DFT results

Q: What does DD-PBE0 on HSE06 geometries give for scandium substituting for silicon (Sc_Si) in 4H-carborundum [P63mc] (4H polytype, charge 0, spin 1/2, on the quasi-cubic site of Si, about Cs symmetry, nucleus: Si with 4 C at 1.87 to 1.88 Å, 1.87 Å from the atom with the most spin, mean of 3 alike) (remark: the isotropic part lacks core polarization)?
A: The isotropic ²⁹Si hyperfine coupling a is 22.9 MHz and the axial ²⁹Si hyperfine coupling b (A∥ = a + 2b) is -0.76 MHz.

Q: What does PBEsol on HSE06 geometries give for Au on Si's site next to interstitial Fe in diamond cubic Si [Fd-3m] (charge +1, spin 1, about Cs symmetry, nucleus: Si with 4 Si at 2.35 to 2.36 Å, 4.94 Å from the atom with the most spin) (remark: another electronic state than HSE06's; may be spin-contaminated; the isotropic part lacks core polarization)?
A: The isotropic ²⁹Si hyperfine coupling a is 4.21 MHz and the axial ²⁹Si hyperfine coupling b (A∥ = a + 2b) is 0.46 MHz.